Task: estimate the DFT-PBEsol result for Y2ScInN4 (R3m) (-3% biaxial strain in the (0001) plane) (remark: doubtful).
Answer: static dielectric constant κ 50.6

Task: estimate the DFT-PBEsol result for Li5NCl2 (R-3m, No. 166) (+0.75% uniaxial strain along [1-100]).
Answer: static dielectric constant κ 10.2

Q: What does DFT-r2SCAN give for tetragonal lead titanate (P4mm, No. 99) (+2% biaxial strain in the (001) plane, other dimensions held)?
A: The static dielectric constant κ is 43.5.
Measurements on unstrained PbTiO3 (tetragonal perovskite, P4mm) find a static permittivity of 200 (298 K).

Q: What does DFT (LDA) give for cassiterite (tin dioxide) (remark: doubtful)?
A: The static dielectric constant κ is 11.8.
Measurements on SnO2 (P42/mnm) find a static permittivity of 14 (cassiterite, natural mineral grains).

Q: What does DFT-PBEsol give for delta-HAlO2 (Pmn21, No. 31)?
A: The static dielectric constant κ is 10.9.

Task: estimate the DFT-PBE result for the scandium aluminum nitride ScAlN2 (P3m1, No. 156).
Answer: static dielectric constant κ 11.9

Task: estimate the DFT-PBEsol result for the cesium rubidium chloride CsRbCl2 (P-3m1, No. 164) (+1% biaxial strain in the (0001) plane).
Answer: static dielectric constant κ 5.9

Q: What does DFT-PBEsol give for gamma-triphosphorus pentanitride (-3.6% uniaxial strain along [001], other dimensions held)?
A: The static dielectric constant κ is 10.7.
In experiments on P3N5 (amorphous), the static permittivity is 4.4 (film, 298 K, plasma-deposited, independent of frequency).